* Hf2S (dihafnium sulfide) [#164]: PET-OMat-S (machine-learned potential) volume 19.4 Å³/atom
* Ga4N3As [#8]: PET-MAD-S 1.6 (machine-learned potential) volume 13.8 Å³/atom
* CaLa2ZrO6 [#14]: DFT-HSE06 volume 14.5 Å³/atom
* Ru3Al2B2 [#65]: DFT-r2SCAN volume 11.1 Å³/atom
* Zr3RhNi2Ga3 [#189]: r2SCAN+rVV10 volume 15.9 Å³/atom
* GeBi2S2Te2 [#160]: rVV10 volume 29.5 Å³/atom
* Ag2TlInS4 [#82]: DFT (LDA) volume 23.5 Å³/atom
* NbMoCo4 [#164]: SevenNet-0 (machine-learned potential) volume 12.5 Å³/atom